- Si, Si_i-Ge_Si associate, charge -1, spin 1/2, about Cs symmetry, nucleus: Si with 4 Si at 2.34 to 2.36 Å, 5.05 Å from the atom with the most spin, mean of 2 alike: r2SCAN on HSE06 geometries (remark: probably depends on the cell's size; sensitive to the k-mesh) site spin magnetisation (Voronoi-cell integration) 0.010 electrons